DFT results

F-terminated Si(100)-(2×1) (one F per dimer atom), etch step (*Si)2(*SiF)SnF + HF(g) → (*Si)2SnF2 + *SiHF (HF breaking the Sn-Si dimer bond; Sn in place of the reacting Si atom), cell area 1.18 nm² | transition-state theory on rev-vdW-DF2//r2SCAN+rVV10 (remark: r2SCAN+rVV10 missed its lab check on barriers) | decadic logarithm of the barrier-crossing frequency per vacant site in s⁻¹ from the gas at 1 Torr and 25 °C: -9.3 | decadic logarithm of the barrier-crossing frequency per vacant site in s⁻¹ from the gas at 1 Torr and 250 °C: -4.1 | decadic logarithm of the barrier-crossing frequency per vacant site in s⁻¹ from the gas at 1 Torr and 600 °C: -1.3 | base-10 logarithm of the first-order rate constant in s⁻¹ for reaction of the adsorbed reactant at 25 °C: -3.6 | base-10 logarithm of the first-order rate constant in s⁻¹ for reaction of the adsorbed reactant at 250 °C: 3.3
α-cristobalite SiO2(101) with 4.9 Si-H per nm², etch step (*O)3SiH + HCl(g) → (*O)2SiHCl + *OH (HCl breaking the Si-O back bond), cell area 1.63 nm² | transition-state theory on r2SCAN+rVV10 (remark: this method missed its lab check on barriers) | decadic logarithm of the barrier-crossing frequency per vacant site in s⁻¹ from the gas at 1 Torr and 25 °C: -17.1 | decadic logarithm of the barrier-crossing frequency per vacant site in s⁻¹ from the gas at 1 Torr and 250 °C: -8.8 | decadic logarithm of the barrier-crossing frequency per vacant site in s⁻¹ from the gas at 1 Torr and 600 °C: -4.3 | base-10 logarithm of the first-order rate constant in s⁻¹ for reaction of the adsorbed reactant at 25 °C: -11.8 | base-10 logarithm of the first-order rate constant in s⁻¹ for reaction of the adsorbed reactant at 250 °C: -1.9 | base-10 logarithm of the first-order rate constant in s⁻¹ for reaction of the adsorbed reactant at 600 °C: 3.3